First-principles data

Formula; Symmetry; Case; Method; Result
CaYIr₂Ga; C2, #5; -; DFT-HSE06; electronic density of states near the Fermi level (within about 0.4 eV) 0.382 states/eV per atom
PbAt₂; P6₃mc, #186; nanosheet, 4-layer stack; DFT (LDA); IP 5.99 eV